r²SCAN, of the electrons alone, at long wavelengths run on LiBr2 in I4/mmm finished: birefringence = 0.482, index of refraction = 1.803
r²SCAN, of the electrons alone run on Li3BiSe2Br2 in R-3m finished: birefringence = 0.600, index of refraction = 2.551
r²SCAN, of the electrons alone, at long wavelengths run on Ti2O3(C2O4) in C2/m finished: birefringence = 0.262, index of refraction = 2.078
r²SCAN, of the electrons alone, at long wavelengths run on cinnabar (HgS) in P3121 finished: birefringence = 0.306, index of refraction = 2.765 [experiment: size of the birefringence 0.347 (cinnabar, at 589 nm, mean value, natural mineral), refractive index 2.854 (cinnabar, at 589 nm)]
HSE06, of the electrons alone, at long wavelengths run on lithium triniobate (LiNb3O8) in P-62m finished: birefringence = 0.254, index of refraction = 2.411
r²SCAN, of the electrons alone, at long wavelengths run on Cs2HfO3 in Cmcm finished: birefringence = 0.021, index of refraction = 1.701
r²SCAN, of the electrons alone, at long wavelengths run on tetradymite-type Bi2Te2Se finished: birefringence = 0.963, index of refraction = 4.463
HSE06, of the electrons alone, at long wavelengths run on hexagonal La2O2S in P-3m1 finished: birefringence = 0.015, index of refraction = 2.148 [experiment: refractive index 2.21]